1. intermediate in the aqueous cleavage of the Si-N bond of Si(NHSiH3)3-NH2 (a cluster model of silicon nitride) by HCl, 3 further explicit waters, etchant at 1 mol/L, its parts already together, associative path; at this point: adduct: ωB97M-V/SMD//B3LYP-D4 Wiberg bond index (WBI) for the Si-N bond to the departing group 0.48, IAO net charge q(Si) of the central atom 1.62 e, leaving-nitrogen IAO charge -0.77 e, Wiberg bond index (WBI) for the new Si-Cl bond 0.42
2. first transition structure in the reaction where HF cleaves the Si–N bond of Si(NH₂)₂(OH)–N(SiH₃)₂ (a molecular model of silicon nitride) in water, 3 further explicit waters, etchant at 1 mol/L, associative path; at this point: Si-F forms: ωB97M-V/SMD//B3LYP-D4 Wiberg bond index (WBI) for the Si-N bond to the departing group 0.75, IAO net charge q(Si) of the central atom 1.80 e, leaving-nitrogen IAO charge -1.33 e, Si-F Wiberg bond order (forming bond) 0.09